Calculated properties

CoSi2 (Fm-3m), free-standing 0.75 nm thick (110) film, 4 atomic layers, with 5 F atoms/nm² adsorbed in an ordered layer on the top face, 300 K, current along [1-10]
functional: RPBE on rescaled r2SCAN geometries
remark: not checked against measurements
ratio to the bulk's conductivity (at the same constant relaxation time): 0.353